Simulation summary

the Σ7 (21-30)[0001] symmetric tilt grain boundary in hcp Ti was studied in RPBE (remark: not checked against measurements; a lower structure may exist; the work of separation may be too high; may not be converged; may depend on the cell's size; the boundary is a wide layer), where its work of separation, W_sep equals 3.18 J m-2.
the Σ29 (423)[11-2] symmetric tilt grain boundary in diamond-cubic C was studied in PBEsol (remark: not checked against measurements; may not be converged), where its work of separation, W_sep equals 8.59 J m-2.
Within r2SCAN, a (-211) twinning interface in monoclinic HfO2 (remark: not checked against measurements) is found to have a work of separation, W_sep of 1.65 J m-2.
Within r2SCAN, the Σ33 [1-10](225) symmetrical tilt grain boundary in body-centered cubic tantalum (remark: not checked against measurements; may depend on the cell's size) is found to have a work of separation, W_sep of 4.86 J m-2.
the Σ39 (752)[-111] symmetric tilt grain boundary in fcc Cu was studied in r2SCAN (remark: not checked against measurements), where its work of separation, W_sep equals 2.78 J m-2.
Within r2SCAN, a symmetric Σ11 (332)/[1-10] tilt boundary in FCC Ag (remark: not checked against measurements) is found to have a work of separation, W_sep of 1.55 J m-2.
Within r2SCAN, the (20-25) symmetric tilt boundary about the [1-210] axis in hexagonal close-packed Re (remark: not checked against measurements; a lower structure may exist; the work of separation may be too high; may not be converged) is found to have a work of separation, W_sep of 5.86 J m-2.
Within PBEsol, fcc Au with a Σ19 (532)[-111] symmetric tilt grain boundary (remark: not checked against measurements) is found to have a work of separation, W_sep of 1.87 J m-2.
Within RPBE, the symmetric Σ = 67 (972) [-111] tilt boundary in fcc iridium (remark: not checked against measurements) is found to have a work of separation, W_sep of 3.52 J m-2.
Within PBEsol, the Cl-decorated interface (3.3 Cl/nm²) between the Al and Al2 terminations of θ-CuAl2(110) (listed from the bottom up, close-packed rows parallel) (remark: the same calculation in r2SCAN missed its lab check; an idealized interface; the parted faces rebuild; a lower structure may exist) is found to have a minimum work of separation of 1.36 J m-2.
Within RPBE, the Σ77 (8-23)[11-2] symmetric tilt grain boundary in fcc Rh (remark: not checked against measurements; a lower structure may exist; may depend on the cell's size) is found to have a work of separation, W_sep of 3.19 J m-2.
Within r2SCAN, the Σ3 (22-1)/(001)[1-10] asymmetric tilt grain boundary in bcc Mo (remark: not checked against measurements) is found to have a work of separation, W_sep of 5.32 J m-2.
bcc-W(001)/O/bcc-W(001) with an interfacial O areal density of 14.9 nm⁻² (listed from the bottom up, close-packed rows parallel) was studied in PBEsol (remark: the same calculation in r2SCAN missed its lab check; an idealized interface), where its minimum work of separation equals 2.81 J m-2.
Within PBEsol, the (33-61)[1-100] symmetric tilt grain boundary in hcp Ru (remark: not checked against measurements; may depend on the cell's size) is found to have a work of separation, W_sep of 6.05 J m-2.
Within PBEsol, the bcc Mo(110) / 7.2 O atoms per nm² / hcp Ru(0001) junction (listed from the bottom up, matched at 14:15 surface cells, strained by up to 1.4%, each crystal's close-packed rows turned from the last one's by 11°) (remark: the same calculation in r2SCAN missed its lab check; an idealized interface) is found to have a minimum work of separation of 2.92 J m-2.
the diamond-structure Si asymmetric tilt GB (Σ = 3, GB planes (771) and (113), tilt axis [1-10]) was studied in r2SCAN (remark: not checked against measurements; may not be converged), where its work of separation, W_sep equals 2.91 J m-2.